Simulation summary

RPBE ΔSCF on r²SCAN+rVV10 geometries gives a C atom (in CO; bonded to O, and to Pt of the surface) of the adsorbed product of the step Ru(dmbd)(CO)3 → Ru(dmbd)(CO)2* + CO* (dmbd = 2,3-dimethylbutadiene) on Pt(111)-(2×2) with 0.25 ML of O in fcc sites (surface coverage 0.94 nm⁻²) (remark: not checked against measurements; the program warned about the relaxation's electronic state; the product may have lower forms) a C 1s core-level shift (work function of the adsorbate-free surface added) with respect to C bound to O and Ru in gaseous Ru(dmbd)(CO)3 of -0.67 eV. CCSD(T) with a fixed core hole on r²SCAN+rVV10 geometries predicts that a C atom (bonded to 3 H and C) of gaseous ethyldimethylamine (NEtMe2) (isolated, in vacuum) has a carbon 1s core-electron binding energy shift (ΔCEBE) from C bonded to 4 H in gaseous CH4 of -0.33 eV. RPBE ΔSCF on r²SCAN+rVV10 geometries predicts that a C atom (in C4H10Al; bonded to 2 H, C and Al; one of 2 alike) of the adsorbed product of the step AlEt3 → AlEt2* + Et* on bare TiN(100) (coverage 0.86 per nm²) (remark: not checked against measurements; the product may have lower forms) has a core-level C 1s binding-energy shift (relative to C bonded to 2 H, C and Al in gaseous AlEt3, after adding the adsorbate-free surface's work function) of -2.36 eV. HSE06 ΔSCF on r²SCAN geometries predicts that an Al substitutional on Si complexed with a Cl substitutional on C (Al_Si–Cl_C) in 4H-silicon carbide (P63mc) (4H polytype, charge +2, on the Si site with 4 C at 1.88 to 1.89 Å and the C site with 4 Si at 1.89 Å, atom: C with 3 Si at 1.85 to 1.88 Å and 1 Al at 1.91 Å, 1.9 Å from the defect) (remark: such values missed their lab check) has a C 1s XPS chemical shift vs. the equivalent site in the defect-free crystal of 0.15 eV and a C 1s core-level binding energy shift relative to the average over C sites in the perfect crystal of 0.13 eV. HSE06 ΔSCF on r²SCAN+rVV10 geometries predicts that a C atom (bonded to 3 H and O; one of 4 alike) of intact adsorbed Hf(OMe)4 on hydroxylated anatase TiO2(001) surface (4.7 terminal OH/nm²) (surface coverage 0.78 nm⁻²) (remark: not checked against measurements; the real surface's full reconstruction is left out) has a C 1s BE shift referenced to C with 3 H and one O as bonded neighbours in Hf(OMe)4 vapour of -0.14 eV. r²SCAN ΔSCF on HSE06 geometries predicts that a C atom (bonded to 1 C at 1.56 Å and 3 Si at 1.92 to 1.95 Å; 1.7 Å from the defect's centre; 2.4 Å into the 4H-SiC from the interface) at a Si vacancy (charge +1; spin moment 1 μB; 3.8 Å into the 4H-SiC from the interface) in a stack of SiO2 on 4H-SiC(11-20) (remark: atoms' shifts narrowly missed their lab check; one small model of the interface; the mean of any spin-split line; atoms move off their sites) has a C 1s chemical shift relative to the same atom in the absence of the defect of 1.06 eV. HSE06 ΔSCF on r²SCAN+rVV10 geometries gives a C atom (in C5H8O2; bonded to H and 2 C) of reacted acetylacetone (enol) (turned into C6H11O2 (with CH3 from the slab, on Si)) on amorphous SiO2 surface with OSiMe3 and OH densities of 2.1 and 2.1 nm⁻², respectively (surface coverage 0.69 nm⁻²) (remark: not checked against measurements; one small patch, and a learned potential made the glass; the surface is metastable, as it has a lower form; other products may be lower) a C 1s binding energy shift relative to C bonded to H and 2 C in gas-phase acetylacetone of -1.37 eV. PBEsol ΔSCF on r²SCAN+rVV10 geometries gives a C atom (in C4H10AlO; bonded to 3 H and C; 0.6 Å above the adsorbate-free surface's top heavy atom) of the adsorbed product of the step O-H* + AlMe2(OiPr) → O-AlMe(OiPr)* + CH4 on chlorinated α-Al2O3(0001), with 5.1 terminal Cl and 5.1 bridging OH per nm² (surface coverage 0.73 nm⁻²) (remark: not checked against measurements; the product may have lower forms) a C 1s binding energy shift relative to C bonded to 3 H and C in gas-phase AlMe2(OiPr) of 0.65 eV.